Calculated properties

r2SCAN predicts that Ge1 K1 Na1 O3(010) surface (#33) (top layer K, then O) has a surface energy of 0.53 J/m2. r²SCAN+rVV10 gives Ga1 K2 Na1 P2(010) surface (#72) (top layer K, then P) a surface energy of 0.27 J/m2.